Within r2SCAN molecular dynamics, the recoil ejection of AlCl2 from the surface of initially adsorbate-free Al(100) slab with Cl added at an areal density of 6.3 nm⁻² (2.807 eV center-of-mass recoil of AlCl2 along the outward normal, with its Al atom 1.81 Å below the highest atom and 2 Al-Cl bonds to the substrate, cell area 1.27 nm², T = 0 K, one trajectory) is found to have an AlCl3 desorption angle, measured from the normal as it comes clear of 26 deg, a translational kinetic energy of AlCl3 parallel to the surface at the moment of escape of 0.03 eV, a rovibrational kinetic energy of AlCl3 as it clears the surface of 0.28 eV, a total kinetic energy of the slab atoms at the moment the AlCl3 comes clear of 0.46 eV and a max. displacement in the slab as the AlCl3 group gets clear of 2.48 Å.
The recoil ejection of Ge from the surface of fluorinated rutile GeO2(110), with 5.6 terminal F and 5.6 bridging F per nm² (Ge given 17.16 eV along the outward surface normal, 4 Ge-O and 2 Ge-F bonds to the rest of the surface, Δz = 1.96 Å below the highest atom, 1.07 nm² cell, 0 K, single run) was studied in r2SCAN molecular dynamics, where its GeF2 desorption angle, measured from the normal as it comes clear equals 6 deg, its translational kinetic energy of GeF2 parallel to the surface at the moment of escape equals 0.02 eV, its rovibrational kinetic energy of GeF2 as it clears the surface equals 0.17 eV, its total kinetic energy of the slab atoms at the moment the GeF2 comes clear equals 2.47 eV and its max. displacement in the slab as the GeF2 group gets clear equals 0.38 Å.